When trigonal CaSrLi2Sb2 (space group P-3m1) is calculated with GGA-PBEsol (remark: doubtful: the gap is so narrow that the bands may be inverted), the hole mass (harmonic mean over directions) is 0.165 m_e.

When NaHgInBr6 (space group P312) is calculated with GGA-PBEsol (remark: doubtful), the hole mass (harmonic mean over directions) is 1.319 m_e.

We ran r²SCAN on rhombohedral Al5Ga3As4P4 (space group R3m) and found that its hole mass (harmonic mean over directions) is 0.284 m_e.

When tetragonal Ti2SiGeO8 (space group I-4m2) is calculated with r²SCAN-L, the hole mass (harmonic mean over directions) is 2.096 m_e.

When ZnSiSb2 (space group I-42d) is calculated with TASK, the hole mass (harmonic mean over directions) is 0.152 m_e.

We ran GGA-PBEsol on triclinic Zn2Cu4Si2Se5S3 (space group P1) and found that its hole mass (harmonic mean over directions) is 0.405 m_e, its shear modulus (Hill average) is 32.70 GPa, its Young's modulus (Hill average) is 86.17 GPa, its highest zone-centre vibration of the computed cell is 474.2 cm⁻¹, its energy of mixing from Cu2ZnSiS4 and Cu2ZnSiSe4 in the Pmn21 structure is 1.470 meV/atom and its Poisson's ratio (Hill average) is 0.318.

We ran r²SCAN on In5P4As (space group I-4m2) and found that its hole mass (harmonic mean over directions) is 0.140 m_e, its shear modulus (Hill average) is 33.44 GPa, its Young's modulus (Hill average) is 85.84 GPa, its elastic constant C11 is 118.4 GPa and its elastic constant C12 is 28.49 GPa.

When monoclinic Ag2RbCsBrCl3 (space group Cm) is calculated with r²SCAN, the hole mass (harmonic mean over directions) is 1.730 m_e.

We ran r²SCAN+D3(BJ) on hexagonal PCl3 (space group P63) (remark: doubtful) and found that its hole mass (harmonic mean over directions) is 2.985 m_e.

When Li2BeZnSb2 (space group P-4m2) is calculated with GGA-PBEsol, the hole mass (harmonic mean over directions) is 0.151 m_e, the shear modulus (Hill average) is 31.33 GPa, the Young's modulus (Hill average) is 77.94 GPa, the elastic constant C11 is 96.77 GPa and the elastic constant C12 is 22.27 GPa.

We ran SG4 on hexagonal ordered LuCl1.5I1.5 (space group P-6) (remark: doubtful) and found that its hole mass (harmonic mean over directions) is 0.418 m_e.

When CsRbCdZnF6 (space group F-43m) is calculated with LDA (remark: doubtful), the hole mass (harmonic mean over directions) is 1.004 m_e.

When rhombohedral In2Zn2MgO6 (space group R3m) is calculated with r²SCAN (remark: doubtful), the hole mass (harmonic mean over directions) is 1.779 m_e.

We ran r²SCAN on Pb4CdSe2Te3 (space group R3m) and found that its hole mass (harmonic mean over directions) is 0.247 m_e.

We ran r²SCAN+D3(BJ)-ATM on Li4IClBr2 (space group I-4) (remark: doubtful) and found that its hole mass (harmonic mean over directions) is 1.837 m_e.

When GaAl2BN4 (space group Pm) is calculated with GGA-PBEsol (remark: doubtful), the hole mass (harmonic mean over directions) is 0.790 m_e.

We ran AK13 on SnGeSeTe (space group P21/m) and found that its hole mass (harmonic mean over directions) is 0.312 m_e.

When rhombohedral ZrLa2CaO6 (space group R3) is calculated with EV93, the hole mass (harmonic mean over directions) is 2.341 m_e.

When orthorhombic AgNaY2Sr2Se6 (space group Amm2) is calculated with r²SCAN+SOC, the hole mass (harmonic mean over directions) is 0.515 m_e.

When monoclinic Ga2InPAs2 (space group Cm) is calculated with LDA, the hole mass (harmonic mean over directions) is 0.074 m_e.

When ZrOsIrAl (space group F-43m) is calculated with MGGAC, the hole mass (harmonic mean over directions) is 0.195 m_e.

When monoclinic MgK2GeSeS3 (space group Cm) is calculated with vdW-DF2 (remark: doubtful), the hole mass (harmonic mean over directions) is 1.031 m_e.

When trigonal V2SnBaO8 (space group P-3m1) is calculated with GGA-PBEsol (remark: doubtful), the hole mass (harmonic mean over directions) is 2.031 m_e.

We ran vdW-DF-cx on trigonal Pb3MgS4 (space group P3m1) and found that its hole mass (harmonic mean over directions) is 0.757 m_e.